{"formula": "Ge3Sn6C", "sg": "R3m", "case": "at 1.5 gigapascals", "xc": "DFT-HSE06", "calculated band gap [eV]": 0.0}
{"formula": "TlZnCsF4", "sg": "I4mm", "case": "uniaxial strain ε = +3% along [001]", "xc": "DFT-HSE06", "calculated band gap [eV]": 5.4}